Computed values

When the hydrogen-gallium pair (H_i–Ga_Si) in Si (charge state 0, Cs symmetry) is calculated with HSE06 at r2SCAN's lattice, the H–Si bond length at the defect (64-site supercell, single k-point) is 1.508 Å.